r2SCAN+rVV10 predicts that TlAl2SbO6 [No. 12] has a K_0 of 77 GPa.
DFT-PBE gives ErMg [Pm-3m] a K_0 of 43 GPa.
DFT-r2SCAN gives Sr2OsH6 [No. 225] a K_0 of 54 GPa.
DFT-r2SCAN gives Sc3OsC4 [No. 71] a K_0 of 203 GPa.